Mo4SeS5Te2, two-dimensional structure by HSE => calculated VBM–CBM gap 1.95 eV
Li2ZnCl4 (lithium zinc chloride) (I4_1/amd, no. 141), Te incorporated on the Cl sublattice, 1 in 16 by GGA-PBEsol (remark: doubtful) => calculated largest energy gap near the Fermi level 2.023 eV